Calculated properties

With DD-PBE0 on HSE06 geometries, we obtain for a complex of Zr on the Y site and Zr on the Y site in bixbyite Y$_2$O$_3$ (charge -1, spin 1/2, on the Y site with 6 O at a mean 2.28 Å and the Y site with 6 O at a mean 2.28 Å, about C1 symmetry, nucleus: Zr with 6 O at 2.10 to 2.81 Å, part of the defect, 3.49 Å from the atom with the most spin) (remark: not checked against measurements) a ⁹¹Zr nuclear quadrupole coupling constant (NQCC) of -56.1 MHz.
Calculations on Ga on Sn's site next to N on O's site in rutile SnO2 (P42/mnm) (charge -1, spin 1/2, about C2v symmetry, nucleus: O with 2 Sn at 2.03 to 2.04 Å and 1 Ga at 2.04 Å, 2.85 Å from the atom with the most spin, mean of 4 alike) with DD-PBE0 on HSE06 geometries yield an isotropic ¹⁷O hyperfine constant A$_{iso}$ of -1.33 MHz, a uniaxial hyperfine constant b of the oxygen-17 nucleus (A∥ = a + 2b) of -1.82 MHz, a ¹⁷O quadrupole coupling constant of 6.39 MHz and a net spin within the atom's Voronoi cell of 0.008 electrons.
With r2SCAN on HSE06 geometries, we obtain for Pd on the Si site in 4H-SiC (No. 186) (4H polytype, charge +1, spin 1/2, on the hexagonal site of Si, about C3v symmetry, nucleus: Si with 4 C at 1.88 to 1.89 Å, 4.63 Å from the atom with the most spin, mean of 3 alike) (remark: the isotropic part lacks core polarization) a Fermi-contact hyperfine coupling a for silicon-29 of -4.14 MHz and a ²⁹Si dipolar hyperfine coupling T (A∥ = a$_{iso}$ + 2T) of -0.76 MHz.
With r2SCAN meta-GGA, we obtain for interstitial N in zinc-blende GaAs (F-43m) (charge -1, Cs symmetry, local vibrational mode: the 3rd highest of 3, mostly of atoms other than the defect's N) (remark: may lie within the host's longitudinal optical band) a ν$_{harm}$ of 301 1/cm and a harmonic wavenumber for a supercell of 64 lattice sites with single-k-point sampling of 303 1/cm.
With r2SCAN+rVV10, we obtain for a C atom (in C9H24HfN3; bonded to 2 H, N and C; one of 3 alike) of reacted Hf(NEtMe)4 (split into C9H24HfN3 (on Al and N) and C3H8N (on Al)) on bare AlN(10-10) (coverage 0.59 per nm²) (remark: other products may be lower) an interatomic distance between bonded C and H atoms of 1.09 Å, an interatomic distance between bonded C and N atoms of 1.48 Å, a length of the C–C bond of 1.54 Å and a height h above the top non-H atom of the adsorbate-free slab of 2.4 Å.
With PBE0-D3(BJ)//ωB97X-D3(BJ), we obtain for an intermediate of the gas-phase reaction Ru(cyclo[CHCHCHCHN])(EtCp) + Si(CH3)(OSiH3)3 → Ru(cyclo[CHCHCHCHN])(CH3) + Si(OSiH3)3(cyclo[C(CH2CH3)CHCHCHCH]) (singlet, whose only reacting bonds are the old Ru-C and the new Ru-C; second reactant: a molecular model of a methyl; surface modeled: a low-k organosilicate) (remark: not checked against measurements) a ΔH(298 K) relative to separated reactants of 177.5 kJ/mol.
Calculations on an adlayer of Cp on Si/Ti-terminated Ti5Si3(0001) (1.44 nm² cell) with RPBE//rev-vdW-DF2 (remark: not checked against measurements) yield an average formation energy per adsorbate at a coverage of 2.1 nm⁻², relative to gas-phase CH$_4$ and H$_2$ of 5.68 eV, an average formation energy per adsorbate at a coverage of 3.5 nm⁻², relative to gas-phase CH$_4$ and H$_2$ of 6.54 eV and an average formation energy per adsorbate at a coverage of 4.2 nm⁻², relative to gas-phase CH$_4$ and H$_2$ of 6.80 eV.
With r2SCAN+rVV10 on r2SCAN geometries, we obtain for one impact of a neutral 25 eV Ar atom on Si(111) surface with every top-layer atom capped by a single Cl (perpendicular incidence, path 1.72 Å from Cl lying 2.1 Å above the top and 1.72 Å from Si lying at the top itself, slab temperature 0 K, at the time of largest force on the projectile) (remark: not checked against measurements; one trajectory, not a mean) a potential energy change ΔE$_{pot}$ from the resting slab and far-off projectile of 12.92 eV.
With DFT (PBEsol), we obtain for the band of the rock of CH3 bonded to N (the 3rd highest in wavenumber of 3 such; 2 modes per cell) at the reacting site before the step O-Hf(C5H5)(NMe2)(OH)* + H2O → O-Hf(C5H5)(OH)2* + HNMe2 (earlier: HfCp(NMe2)3 binds at O-H and loses NMe2 as HNMe2, then H2O replaces the grafted group's NMe2 with OH, releasing HNMe2) on α-cristobalite SiO2(101) with 4.9 single silanols per nm² (1.6 nm² cell) (remark: not checked against measurements; rough, from few k-points) an IR intensity per cell summed over both in-plane directions of 3.0 km/mol.
With rev-vdW-DF2//r2SCAN+rVV10, we obtain for the reaction Ag* + Cl* + PMe3(g) → Ag vacancy + AgCl(PMe3)(g) at a top Ag atom (originally bonded to 4 Cl) on (100) surface of AgCl (1.81 nm² slab cell) (remark: not checked against measurements; the whole slab distorted, so it may not be the real surface) an overall reaction energy per removed atom of 0.43 eV.
With r2SCAN+rVV10 on rescaled r2SCAN geometries, we obtain for a N interstitial in NbAl$_3$ (No. 139) (p(NH$_3$) = p(H$_2$) = 1 bar, assuming no compound formation) (remark: not checked against measurements) a log10 of the equilibrium concentration of dissolved N in atoms per host atom at 100 °C of -15.9, a log10 of the equilibrium concentration of dissolved N in atoms per host atom at 400 °C of -8.4 and a log10 of the equilibrium concentration of dissolved N in atoms per host atom at 800 °C of -4.7.
With optB88-vdW//rev-vdW-DF2, we obtain for the formation of 2 NH$_2$* from N$_2$H$_4$* on Ir(111) at a precoverage of 7.8 CO nm⁻² (slab cell with a surface area of 1.03 nm²) (remark: the same calculation in rev-vdW-DF2 missed its lab check on clean surfaces' barriers; the layer rearranges into a higher form than its reference, and a lower one may exist; the saddle is mainly another motion than the bond's breaking) an activation barrier relative to the adsorbed reactant of 0.58 eV, a reverse activation energy relative to the separately adsorbed products of 1.37 eV and a transition-state energy relative to that on the clean surface, both referenced to the gas phase of 0.69 eV.